Formula & Symmetry & Case & Theory & Result \\
\hline
(110) Mn3 Mo1 Ti2 surface & P4/mmm, tetragonal & d$_{slab}$ = 4.2 Å & PBEsol & density of states N(E) averaged over approximately E$_F$ ± 0.2 eV 1.297 states/eV per atom; electron spin polarization in an energy window around E$_F$ -30.10 %; largest atomic spin magnetic moment 2.006 μB \\
SrAgZn2In & Imm2 & (100) surface, 4.3 Å film & PBEsol & density of states N(E) averaged over approximately E$_F$ ± 0.2 eV 0.618 states/eV per atom \\
(10-11) B1 Pt2 surface & P6$_3$/mmc, hexagonal & d$_{slab}$ = 9.8 Å & r2SCAN & density of states N(E) averaged over approximately E$_F$ ± 0.2 eV 0.335 states/eV per atom \\
(11-20) Al1 Ga2 Ni2 surface & P-3m1, trigonal & d$_{slab}$ = 6.0 Å & HISS+SOC & density of states N(E) averaged over approximately E$_F$ ± 0.2 eV 0.328 states/eV per atom \\
(001) Fe1 Pt2 surface & I4/mmm, tetragonal & d$_{slab}$ = 22.6 Å & MS-B86bl & density of states N(E) averaged over approximately E$_F$ ± 0.2 eV 0.653 states/eV per atom; electron spin polarization in an energy window around E$_F$ -30.10 %; largest atomic spin magnetic moment 3.191 μB \\
ScZnIn & P63mc & (11-20) surface, 4.5 Å film & PBEsol & density of states N(E) averaged over approximately E$_F$ ± 0.2 eV 0.797 states/eV per atom \\
Cu1 Nb2 Se6 & C2/m, monoclinic & two-dimensional (2D) nanosheet, layer count 2 & SCAN+rVV10 & density of states N(E) averaged over approximately E$_F$ ± 0.2 eV 0.377 states/eV per atom \\
Ga2 Pd1 Sc3 & P4/mmm, tetragonal & - & HSE06 & density of states N(E) averaged over approximately E$_F$ ± 0.2 eV 0.313 states/eV per atom \\
Ag2 La1 Y1 & Fm-3m, cubic & - & HSE06 & density of states N(E) averaged over approximately E$_F$ ± 0.2 eV 0.562 states/eV per atom; Fermi velocity averaged over the Fermi surface 4.664 10⁵ m/s \\
As4 Sc5 Se1 & Immm, orthorhombic & - & BEEF-vdW & density of states N(E) averaged over approximately E$_F$ ± 0.2 eV 0.221 states/eV per atom \\
Au1 V6 & - & slab model of the (10-10) surface, t$_{film}$ ≈ 10 Å, surface ∥ parent {541}_cubic, outermost V → Nb & HSE06 & density of states N(E) averaged over approximately E$_F$ ± 0.2 eV 0.667 states/eV per atom \\
(001) Rh1 Ti3 surface & Cmcm, orthorhombic & d$_{slab}$ = 13.1 Å & vdW-DF3-opt1 & density of states N(E) averaged over approximately E$_F$ ± 0.2 eV 1.226 states/eV per atom \\